First-principles data

With r²SCAN+rVV10, we obtain for the etch step (*O)3SiF + HCl(g) → (*O)2SiClF + *OH (HCl breaking the Si-O back bond) on a-SiO2 with a free-OH surface coverage of 1.4 groups/nm² (at the Si that starts bonded to F at 1.58, O at 1.62, O at 1.64 and O at 1.66 Å, whose 1.66 Å bond breaks, 1.45 nm² cell) (remark: one patch of a glass that a learned potential made; one site of one small amorphous model; the surface is metastable, as it has a lower form; charges from the smooth valence density) a total Bader charge of the gas-derived atoms at the transition state of -0.05 e and a total QTAIM charge of the gas-derived atoms with the reaction products adsorbed of -0.09 e.